DFT results

ordered ZnSe0.75S0.25 (space group R3m, #160), Se_Zn, site 3a: 0 0 0 by r2SCAN with HSE06 band edges (remark: further charges may be stable) => number of singly occupied orbitals in the +2 charge state 0.00, number of singly occupied orbitals in the +1 charge state 1, number of singly occupied orbitals in the 0 charge state 0.00, number of singly occupied orbitals in the -2 charge state 0.00
Si2(CN2)N2 (space group Aea2, #41), (100) slab, N termination above Si, from the bulk band edges by r²SCAN => IP 7.08 eV
Y6C2N (space group C2/m, #12) by r2SCAN+rVV10 => vertical distance between the top and bottom atoms of a layer 2.75 angstrom, bulk layer spacing d 6.04 angstrom, closest interlayer contact distance 3.92 angstrom
ZnGa2GeN4 (space group I-42m, #121), O_N, at the chemical potentials of the host's decomposition phases by r2SCAN with HSE06 band edges => formation energy (charge +1, Fermi level at VBM) -1.40 eV, formation energy (charge 0, Fermi level at VBM) 1.56 eV
YbOs2Si2 (space group I4/mmm) by r²SCAN => minimum Os–Si interatomic distance 2.38 angstrom, minimum Yb–Os interatomic distance 3.18 angstrom
C13H20N2O (space group P-1, #2), Cl_O by r2SCAN+rVV10 with HSE06 band edges => trap level E_t − E_v (1+/0) 1.65 eV, donor ionization energy (1+/0) 3.64 eV, acceptor ionization energy (0/1-) 3.28 eV, trap depth E_c − E_t (0/1-) 2.00 eV
PrY3S6 (space group P21/m), (30-1) surface, ending in S over 2 S, from the bulk band edges by HSE (remark: 4f levels left out) => IP 6.68 eV
HfSe2S (space group P21/m, #11), (100) slab, Se termination above S, from the bulk band edges by HSE => electron affinity χ 4.56 eV